formula, symmetry, case, theory, softest optical mode frequency at q = 0 (negative if unstable) [cm⁻¹]
Ba4Zr3SnO12, P4/mmm, under biaxial strain of +2% in the (001) plane, MACE-MPA-0 (machine-learned potential), 47.53
B2 ruthenium aluminide, -, under biaxial strain of +1.2% in the (001) plane, GGA-PBE, 300.2
In2GaN3, Imm2, -, GGA-PBEsol, 103.5
W3CrO12, Pmm2, -, PET-MAD-S 1.6 (machine-learned potential), -218.7